crystal, symmetry, system, functional, remark, isotropic ⁶⁷Zn hyperfine coupling a [MHz], axial ⁶⁷Zn hyperfine coupling b (A∥ = a + 2b) [MHz]
zinc oxide ZnO, -, "zinc-site potassium, charge 0, spin 1/2, about Cs symmetry, nucleus: Zn with 4 O at 1.94 to 2.07 Å, 2.07 Å from the atom with the most spin", r2SCAN on HSE06 geometries, the isotropic part lacks core polarization, -12.0, 2.08
HfSiO₄, "I4₁/amd, No. 141", "hafnium-site zinc, charge -1, spin 1/2, about Cs symmetry, nucleus: Zn with 6 O at 2.06 to 2.26 Å, part of the defect, 2.7 Å from the atom with the most spin", r2SCAN on HSE06 geometries, this charge is never the stable one; the isotropic part lacks core polarization, -4.86, 0.90